According to LAK on r²SCAN geometries, a Ga atom (neighbours O at 1.84, 1.85, 1.85 and 1.88 Å; nearest metal Zn at 2.92 Å; 2.62 Å from the defect) at interstitial H (charge 0; as H on metal; nearest metals Zn at 1.7 Å, Ga at 2.1 Å, Ga at 2.6 Å, In at 2.9 Å and In at 3.3 Å) in melt-quenched amorphous InGaZnO4 (quench rate 3 K/ps) (remark: a learned potential made the glass; the structure isn't a minimum in HSE06; this form is never the stable one in HSE06) has a Ns↑ − Ns↓ in the atom's PAW sphere of -0.002 electrons, a p spin population ρp inside the atom's PAW sphere of -0.004 electrons and a d-orbital spin population in the atom's PAW sphere of -0.001 electrons.